Simulation summary

r²SCAN+rVV10 shifted to the HSE06 gap predicts that trigonal Ca$_2$Ga$_2$Se$_2$S$_3$ (P$\bar{3}$m1) has an ordinary index n$_o$ at 589 nm (E ⊥ c) of 2.49 and a refractive index along the c axis at 589 nm of 2.46.
r²SCAN shifted to the HSE06 gap gives monoclinic Tb(SO$_4$)(OH) (P2$_1$/c) a refractive index n$_b$ at 589 nm of 1.71, an index of refraction at 589 nm approximately perpendicular to the bc-plane of 1.72 and an index of refraction at 589 nm for light polarized 9° from the c-axis of 1.72.
r²SCAN+U shifted to the HSE06 gap predicts that Bi5Fe2O12 (C2/m) has an index of refraction at 589 nm approximately perpendicular to the bc-plane of 2.43, an index of refraction at 589 nm for light polarized 4° from the c-axis of 2.95 and a refractive index n$_b$ at 589 nm of 3.01.
r²SCAN+rVV10 shifted to the HSE06 gap gives rhombohedral HgGe$_2$I$_4$ (R$\bar{3}$m) an ordinary index n$_o$ at 589 nm (E ⊥ c) of 3.20 and a refractive index along the c axis at 589 nm of 3.10.
r²SCAN+rVV10 shifted to the HSE06 gap gives trigonal CsBiSnI$_6$ (P312) an ordinary index n$_o$ at 589 nm (E ⊥ c) of 2.44 and a refractive index along the c axis at 589 nm of 2.40.
r²SCAN+U shifted to the HSE06 gap gives tetragonal Nd$_2$NiO$_4$ (I4/mmm) an ordinary index n$_o$ at 589 nm (E ⊥ c) of 2.17 and a refractive index along the c axis at 589 nm of 2.26.
r²SCAN+U shifted to the HSE06 gap gives MgNiP2O7 (P-1) an index of refraction at 589 nm for light polarized 36° from the c-axis of 1.65, a refractive index at 589 nm in a direction 52° from the a axis of 1.68 and a refractive index at 589 nm in a direction 26° from the b axis of 1.69.
r²SCAN shifted to the HSE06 gap predicts that tetragonal NaCu$_2$AcF$_8$ (I422) has an ordinary index n$_o$ at 589 nm (E ⊥ c) of 1.49 and a refractive index along the c axis at 589 nm of 1.51.
r²SCAN+rVV10 shifted to the HSE06 gap predicts that LiAgH2F8 (P-1) has a refractive index at 589 nm in a direction 33° from the a axis of 1.85, a refractive index at 589 nm in a direction 31° from the b axis of 1.89 and a 589 nm index of refraction with vibration direction nearly normal to (001) of 1.95.
r²SCAN+rVV10 shifted to the HSE06 gap predicts that monoclinic Li$_2$PbI$_4$ (C2/m) has a refractive index along the c axis at 589 nm of 2.30, a refractive index n$_b$ at 589 nm of 2.40 and a refractive index at 589 nm normal to the bc plane of 2.42.
r²SCAN shifted to the HSE06 gap predicts that monoclinic Cu$_2$ZrTeSe$_2$ (C2/m) has a refractive index n$_b$ at 589 nm of 3.45, an index of refraction at 589 nm for light polarized 40° from the c-axis of 3.72 and a refractive index at 589 nm in a direction 31° from the a axis of 4.00.
r²SCAN shifted to the HSE06 gap gives rhombohedral FrBi(SeO$_4$)$_2$ (R$\bar{3}$) an ordinary index n$_o$ at 589 nm (E ⊥ c) of 1.81 and a refractive index along the c axis at 589 nm of 1.82.
r²SCAN shifted to the HSE06 gap predicts that DyNbO4 (I41/a) has an ordinary index n$_o$ at 589 nm (E ⊥ c) of 2.16 and a refractive index along the c axis at 589 nm of 2.07.
r²SCAN+rVV10 shifted to the HSE06 gap predicts that triclinic C$_{15}$H$_{16}$ClNO$_2$S (P$\bar{1}$) has an index of refraction at 589 nm for light polarized 44° from the c-axis of 1.63, an index of refraction at 589 nm for light polarized 58° from the c-axis of 1.89 and a refractive index at 589 nm in a direction 29° from the a axis of 1.96.
r²SCAN+rVV10 shifted to the HSE06 gap gives triclinic C$_{10}$H$_{16}$Cu$_3$N$_{10}$Zn (P$\bar{1}$) a refractive index at 589 nm in a direction 45° from the b axis of 1.67, an index of refraction along a at a wavelength of 589 nm of 1.75 and an index of refraction at 589 nm for light polarized 38° from the c-axis of 1.75.
r²SCAN+rVV10 shifted to the HSE06 gap predicts that NH4AlBr4 (I41/a) has an ordinary index n$_o$ at 589 nm (E ⊥ c) of 1.75 and a refractive index along the c axis at 589 nm of 1.73.